Simulation summary

| crystal | symmetry | case | functional | remark | electron affinity [eV] | observed |
|---|---|---|---|---|---|---|
| Sr₂InPO₆ | Fm3̄m, cubic | (110) slab, d_slab = 10.9 Å | PBEsol+D3(BJ) | - | 4.98 | - |
| ordered InTe₀.₅Se₀.₅ | - | 2D slab | PBE+D3(BJ) | - | 3.82 | - |
| wurtzite BeSe | P63mc | (11-20) surface, 11.0 Å film | LDA | - | 3.25 | - |
| Al2PAs | R3m | (11-20) surface, 11.8 Å film | LDA | - | 4.67 | - |
| geikielite (MgTiO3) | R-3 | (0001) surface, 18.5 Å film | HSE03 | - | 1.88 | - |
| WS₂ | - | 2D slab, biaxially strained in-plane by +1.2% | HSEsol | - | 3.88 | - |
| ZrSSe | P3̄m1, trigonal | 2D slab, thickness 1 layer | revPBE | - | 5.55 | - |
| InGaO3 | R-3 | (0001) surface, 19.1 Å film | PBE+D3(BJ) | - | 4.71 | - |
| YAlO₃ | Pnma, orthorhombic | (100) slab, d_slab = 8.0 Å | LDA | - | 3.09 | - |
| SnGe₂SeTe₂ | P3m1, trigonal | (112̄0) slab, d_slab = 6.3 Å | HSE06@PBE | - | 4.09 | - |
| chalcopyrite CuGaSe₂ | - | (110) slab, d_slab = 8.0 Å | PBE | - | 4.15 | CuGaSe2 (I-42d): electron affinity 4 eV |
| GaAs | - | (110)-oriented film, thickness ~10 Å, P replacing the outermost As atoms | PBE | - | 4.23 | - |
| SnSi2Ge3 | Imm2 | (010) surface, 12.1 Å film, hydrogen-capped | HSE06@PBE | - | 3.31 | - |
| Ca₄PAsI₂ | C2/m, monoclinic | (010) slab, d_slab = 4.4 Å | PBE | - | 2.46 | - |
| ordered Hg₀.₅Zn₀.₅Se | P6₃mc, hexagonal | (101̄0) slab, d_slab = 10.8 Å | PBE+D4 | - | 4.71 | - |
| In2PSb | P3m1 | (11-20) surface, 6.7 Å film | PBE | - | 4.27 | - |
| SnSe₂ | - | 2D slab | revTPSS | - | 5.31 | - |
| PbCdSe₂ | Pmn2₁, orthorhombic | (100) slab, d_slab = 8.1 Å | r²SCAN | - | 3.88 | - |
| InGa₂P₃ | Imm2, orthorhombic | (010) slab, d_slab = 5.9 Å | PBE | - | 5.00 | - |
| chalcopyrite CuInS2 | I-42d | (110) surface, 9.7 Å film | PBEsol | - | 4.47 | CuInS2 (chalcopyrite, I-42d): electron affinity 4.04 eV |
| InAl2Sb3 | P3m1 | (11-20) surface, 6.7 Å film | HSE06@PBE | - | 4.47 | - |
| CsKPtCl₃Br₃ | R3m, rhombohedral | (112̄0) slab, d_slab = 7.5 Å | PBE | - | 4.70 | - |
| Cd2SeTe | P3m1 | (11-20) surface, 6.7 Å film | HSE06@PBE | - | 3.63 | - |
| LiInO2 | R-3m | (11-20) surface, 9.5 Å film | r²SCAN | - | 3.64 | - |
| GeSb2Te4 | R3m | sheet, 1 layer | r2SCAN+rVV10 | doubtful | 4.72 | - |
| ordered Ge₀.₇₅Si₀.₂₅ | P3m1, trigonal | (112̄0) slab, H-passivated thin film, t = 8.0 Å | HSE06 | - | 3.08 | - |
| MnOF | Pnma, orthorhombic | 2D slab, thickness 1 layer | PBE+U | - | 7.18 | - |
| GaAlNAs | P3m1, trigonal | (112̄0) slab, d_slab = 3.6 Å | LDA | - | 3.33 | - |
| BN | - | substitutional sulfur on the nitrogen site (S_N) in a sheet, 1/16 substitution | r2SCAN+D3(BJ) | doubtful | 2.07 | - |
| wurtzite ZnTe | - | (101̄0) slab, d_slab = 3.7 Å | PBEsol | - | 3.15 | ZnTe (zincblende, F-43m): electron affinity 3.53 eV |
| KCNS | Pbcm | (010) surface, 16.4 Å film | HSE06@PBE | - | 1.29 | - |
| zinc-blende HgSe | - | (110) slab, d_slab = 6.6 Å | PBE | - | 4.70 | - |